Calculated properties

crystal, system, functional, remark, thermochemical onset at 0 K [eV]
the gas-phase dissociative ionization e⁻ + SiMeF2 → SiF2 + CH3⁺ + 2 e⁻, -, PBE0-D3(BJ)//ωB97X-D3(BJ), not checked against measurements, 11.94
gas-phase dissociative electron attachment e⁻ + PCl2(NHMe) → PCl(NHMe)⁻ + Cl, -, B2GP-PLYP-D3(BJ)//ωB97X-D3(BJ), not checked against measurements, 2.28
gas-phase DI channel e⁻ + RuH2Cl2 → 2e⁻ + RuHCl2⁺ + H, -, CCSD(T)//ωB97X-D3(BJ), not checked against measurements, 12.17
gas-phase dissociative ionization e⁻ + GeMe3(NH2) → GeMe2(NH2) + CH3⁺ + 2 e⁻, -, ωB97M-V//ωB97X-D3(BJ), not checked against measurements, 13.06
the gas-phase dissociative ionization e⁻ + InCl(OtBu) → In(OtBu) + Cl⁺ + 2 e⁻, -, PBE0-D3(BJ)//ωB97X-D3(BJ), not checked against measurements, 15.11
gas-phase ion-pair formation e⁻ + TaMe2 → TaMe⁺ + CH3⁻ + e⁻, -, PBE0-D3(BJ)//ωB97X-D3(BJ), not checked against measurements, 9.90
the gas-phase dissociative ionization e⁻ + LaCl3(OH2) → LaCl2(OH2)⁺ + Cl + 2 e⁻, -, PBE0-D3(BJ)//ωB97X-D3(BJ), not checked against measurements, 10.74
the gas-phase dissociative ionization e⁻ + SiH3Br → SiH3 + Br⁺ + 2 e⁻, -, CCSD(T)//ωB97X-D3(BJ), not checked against measurements, 15.55
gas-phase dissociative electron attachment e⁻ + WCl5(OEt) → WCl4(OEt)⁻ + Cl, -, r2SCAN-D4//ωB97X-D3(BJ), not checked against measurements, 0.09
the gas-phase dissociative ionization e⁻ + ScH2(OH) → ScH(OH)⁺ + H + 2 e⁻, -, B2GP-PLYP-D3(BJ)//ωB97X-D3(BJ), not checked against measurements, 9.34
the gas-phase dissociative ionization e⁻ + CoOCl2 → CoOCl + Cl⁺ + 2 e⁻, -, r2SCAN-D4//ωB97X-D3(BJ), not checked against measurements; the double hybrid and the other functionals disagree, 15.45
electron-induced dipolar dissociation of gaseous CoF(OH) into CoF⁺ and OH⁻, -, PBE0-D3(BJ)//ωB97X-D3(BJ), not checked against measurements, 11.24
gas-phase dissociative ionization e⁻ + InMe2(NEtMe) → InMe2⁺ + NEtMe + 2 e⁻, -, ωB97M-V//ωB97X-D3(BJ), not checked against measurements, 8.48
the gas-phase dissociative ionization e⁻ + AcOtBu → tBu⁺ + OAc + 2 e⁻, parent molecule: tert-butyl acetate, PBE0-D3(BJ)//ωB97X-D3(BJ), -, 10.18
gas-phase dissociative ionization e⁻ + Ta(NtBu) → Ta + NtBu⁺ (rearranged) + 2 e⁻, -, PBE0-D3(BJ)//ωB97X-D3(BJ), not checked against measurements; an atom's spin-orbit lowering may be too small, 11.61
the gas-phase dissociative electron attachment e⁻ + Mo(NtBu)(NH2)2 → Mo(NtBu)(NH2)⁻ + NH2, -, ωB97M-V//ωB97X-D3(BJ), not checked against measurements; a ground state's spin is unsure, 2.60
electron-impact ion-pair formation from gas-phase ReI3 giving ReI2⁺ and I⁻, -, CCSD(T)//ωB97X-D3(BJ), not checked against measurements, 7.49
gas-phase dissociative ionization e⁻ + NbCl4(NHMe) → NbCl3(NHMe) + Cl⁺ + 2 e⁻, -, B2GP-PLYP-D3(BJ)//ωB97X-D3(BJ), not checked against measurements, 16.04
the gas-phase dissociative ionization e⁻ + HfCl2Br2 → HfCl2Br⁺ + Br + 2 e⁻, -, ωB97M-V//ωB97X-D3(BJ), not checked against measurements, 12.16
"electron-induced fragmentation of gas-phase RhO into O⁺, a neutral rhodium atom and 2 outgoing electrons", -, ωB97M-V//ωB97X-D3(BJ), not checked against measurements; a ground state's spin is unsure; an atom's spin-orbit lowering may be too small, 17.83
gas-phase dissociative ionization e⁻ + MnCpF → MnCp + F⁺ + 2 e⁻, -, ωB97M-V//ωB97X-D3(BJ), not checked against measurements, 22.99
gas-phase dissociative ionization e⁻ + Ge(NMe2)4 → Ge(NMe2)3 + NMe2⁺ + 2 e⁻, -, r2SCAN-D4//ωB97X-D3(BJ), "not checked against measurements; a ground state's spin is unsure; the ion is taken intact, though it has a lower isomer", 11.27
dissociative electron attachment to gas-phase GeBrI3 yielding I⁻ and GeBrI2, -, CCSD(T)//ωB97X-D3(BJ), not checked against measurements, -0.63
the gas-phase dissociative ionization e⁻ + CH3C≡CH → CH3CC + H⁺ + 2 e⁻, parent molecule: propyne, ωB97M-V//ωB97X-D3(BJ), -, 19.28